Calculated properties

DFT (r2SCAN) predicts that intermetallic CoNiIr in P3m1, #156 (remark: doubtful: it includes the strain energy of another functional's geometry) has a formation energy per atom of 0.1 eV/atom.
PET-OMat-S (machine-learned potential) predicts that intermetallic MnFe in P4/mmm, #123 has a formation energy per atom of 0.0 eV/atom.
PET-OMAD-S (machine-learned potential) gives indium scandium aluminum nitride (In2ScAl5N8) in Cm, #8 a formation energy per atom of -1.1 eV/atom.
r²SCAN+D3(BJ) predicts that SnPt4S7Se3 in P3m1, #156 has a formation energy per atom of -0.5 eV/atom.
r²SCAN+SOC predicts that Ti4PbSiN2 in P-6m2, #187 has a formation energy per atom of -1.1 eV/atom.
DFT (LDA) predicts that hafnium niobium iron germanide (Hf2NbFe4Ge4) in Immm, #71 (spins ferromagnetic) (remark: doubtful: it includes the strain energy of another functional's geometry) has a formation energy per atom of -0.4 eV/atom.
DFT (r2SCAN) gives Mg2La2Sb2P in I4/mmm a formation energy per atom of -1.1 eV/atom.
BEEF-vdW gives intermetallic Mn3Pd5 in P4/mmm, #123 (spins ferromagnetic) (remark: doubtful: it includes the strain energy of another functional's geometry) a formation energy per atom of -0.2 eV/atom.
DFT (r2SCAN) predicts that copper titanium nitride (CuTiN2) in Pnma, #62 has a formation energy per atom of -0.8 eV/atom.
LAK gives SrGe5Te6 in C2/m, #12 (remark: doubtful: it includes the strain energy of another functional's geometry) a formation energy per atom of -0.1 eV/atom.
TPSS gives TiMn4Mo in F-43m a formation energy per atom of -0.1 eV/atom.
PET-MAD-S 1.6 (machine-learned potential) predicts that Ba7Bi3N2 in I4/mmm has a formation energy per atom of -1.0 eV/atom.
DFT-PBEsol predicts that KNa2VO4 in I-42m has a formation energy per atom of -2.2 eV/atom.
In experiments on NaHO (α, Cmcm), the formation enthalpy is -428 kJ/mol (298 K). hybrid DFT (HSE06) gives monoclinic NaHO a formation energy per atom of -1.4 eV/atom.
MACE-MPA-0 (machine-learned potential) gives Ca2AlSbO6 in Fm-3m a formation energy per atom of -2.6 eV/atom.
DFT-PBEsol predicts that intermetallic TiWCo4Ag2 in P-4m2, #115 has a formation energy per atom of 0.2 eV/atom.